DFT results

* triclinic KVH2Cl8 [P-1, no. 2]: r2SCAN+rVV10 shortest H–Cl distance 1.31 Å, shortest V–Cl distance 2.25 Å, shortest K–Cl distance 3.10 Å
* monoclinic BaCuBe2F8 [C2/m, no. 12]: r2SCAN+U shortest Be–F distance 1.54 Å, shortest Cu–F distance 1.86 Å, shortest Ba–F distance 2.65 Å
* SrPt3O4 [Pm-3n]: r2SCAN shortest Pt–O distance 2.08 Å, shortest Sr–O distance 2.54 Å
* orthorhombic La2Ga2Si [Cmcm, no. 63]: r2SCAN Ga–Ga nearest-neighbor distance 2.50 Å, shortest Ga–Si distance 2.51 Å, shortest La–Si distance 3.19 Å, shortest La–Ga distance 3.21 Å
* hexagonal CaRh3GaSn [P-6m2, no. 187]: r2SCAN shortest Rh–Ga distance 2.51 Å, shortest Rh–Sn distance 2.60 Å, shortest Ca–Ga distance 3.31 Å
* Li2CaNpCl8 [P-1]: r2SCAN+U shortest Li–Cl distance 2.33 Å, shortest Np–Cl distance 2.58 Å, shortest Ca–Cl distance 2.68 Å
* tetragonal CrPaSi2O8 [I-4m2, no. 119]: r2SCAN+U shortest Si–O distance 1.61 Å, shortest Cr–O distance 2.11 Å, shortest Pa–O distance 2.17 Å
* tetragonal Cs3RuBr7 [P4/mbm, no. 127]: r2SCAN+rVV10 shortest Ru–Br distance 2.48 Å, shortest Cs–Br distance 3.57 Å
* trigonal Sr3CrTa2O9 [P-3m1, no. 164]: r2SCAN+U shortest Ta–O distance 1.96 Å, shortest Cr–O distance 1.98 Å, shortest Sr–O distance 2.77 Å
* Ba2Sr3Ga4 [P21/c]: r2SCAN Ga–Ga nearest-neighbor distance 2.43 Å, shortest Sr–Ga distance 3.31 Å, shortest Ba–Ga distance 3.47 Å
* tetragonal Ti2VNiIr2Al2 [P-4m2, no. 115]: r2SCAN shortest Ir–Al distance 2.60 Å, shortest Ni–Al distance 2.60 Å, shortest Ti–Ir distance 2.62 Å, shortest Ti–Ni distance 2.62 Å, shortest Ti–V distance 2.64 Å
* Mg2AgIn3 [Pmm2]: r2SCAN shortest Ag–In distance 2.81 Å, shortest Mg–Ag distance 2.99 Å, In–In nearest-neighbor distance 3.03 Å, Mg–Mg nearest-neighbor distance 3.11 Å
* tetragonal Ni7GaGe2 [I4/mmm, no. 139]: r2SCAN shortest Ni–Ge distance 2.32 Å, shortest Ni–Ga distance 2.48 Å, Ni–Ni nearest-neighbor distance 2.48 Å
* orthorhombic Sr3Ag2Sb3 [Cmcm, no. 63]: r2SCAN+rVV10 shortest Ag–Sb distance 2.81 Å, shortest Sr–Sb distance 3.29 Å, shortest Sr–Ag distance 3.33 Å
* tetragonal Pr2Ni2In [P4/mbm, no. 127]: r2SCAN Ni–Ni nearest-neighbor distance 2.45 Å, shortest Pr–Ni distance 2.93 Å, shortest Ni–In distance 3.03 Å
* tetragonal Co4Ni15Cu [P4/mmm, no. 123]: r2SCAN shortest Co–Ni distance 2.44 Å, shortest Ni–Cu distance 2.46 Å, Ni–Ni nearest-neighbor distance 2.46 Å
* orthorhombic Hf5Ru6Ga [Immm, no. 71]: r2SCAN shortest Hf–Ru distance 2.69 Å, shortest Ru–Ga distance 2.77 Å
* monoclinic CoPdPt3 [C2/m, no. 12]: r2SCAN Pt–Pt nearest-neighbor distance 2.66 Å, shortest Co–Pt distance 2.68 Å, shortest Co–Pd distance 2.70 Å, shortest Pd–Pt distance 2.70 Å
* hexagonal MnV3S6 [P6322, no. 182]: r2SCAN shortest V–S distance 2.37 Å, shortest Mn–S distance 2.49 Å
* triclinic Au(SeO3)Br [P-1, no. 2]: r2SCAN+rVV10 shortest Se–O distance 1.71 Å, shortest Au–O distance 1.99 Å, shortest Au–Br distance 2.40 Å
* La2Rh3InAs4 [P-4m2]: r2SCAN shortest Rh–As distance 2.45 Å, shortest In–As distance 2.71 Å, shortest La–As distance 3.25 Å
* tetragonal V5Cr4Pd [P4/mmm, no. 123]: r2SCAN shortest V–Cr distance 2.51 Å, shortest V–Pd distance 2.69 Å
* rhombohedral Li2TlAgCl6 [R3, no. 146]: r2SCAN shortest Li–Cl distance 2.52 Å, shortest Tl–Cl distance 2.59 Å, shortest Ag–Cl distance 2.63 Å
* tetragonal Ra2H2Po [I4/mmm, no. 139]: r2SCAN+rVV10 shortest Ra–H distance 2.75 Å, shortest Ra–Po distance 3.83 Å
* BaSc(BO3)2 [C2/c]: r2SCAN shortest B–O distance 1.36 Å, shortest Sc–O distance 2.07 Å, shortest Ba–O distance 2.64 Å
* tetragonal Ni5ZnAl2 [I4/mmm, no. 139]: r2SCAN shortest Ni–Al distance 2.43 Å, Ni–Ni nearest-neighbor distance 2.45 Å, shortest Ni–Zn distance 2.45 Å
* triclinic Na4Fe3AlO8 [P1, no. 1]: r2SCAN+U shortest Al–O distance 1.77 Å, shortest Fe–O distance 1.86 Å, shortest Na–O distance 2.28 Å
* MgAu2Al [P63/mmc]: r2SCAN shortest Au–Al distance 2.63 Å, shortest Mg–Au distance 2.89 Å
* CaZn2Ti8O19 [P1]: r2SCAN shortest Ti–O distance 1.83 Å, shortest Zn–O distance 1.96 Å, shortest Ca–O distance 2.30 Å
* tetragonal PrRhGe3 [I4mm, no. 107]: r2SCAN shortest Rh–Ge distance 2.40 Å, shortest Pr–Ge distance 3.22 Å
* tetragonal La2RuCuN [P4/mmm, no. 123]: r2SCAN shortest Ru–N distance 1.91 Å, shortest La–N distance 2.61 Å, shortest La–Cu distance 3.23 Å
* Ba4AuIn2 [I4/mmm]: r2SCAN shortest Ba–Au distance 3.53 Å, shortest Ba–In distance 3.61 Å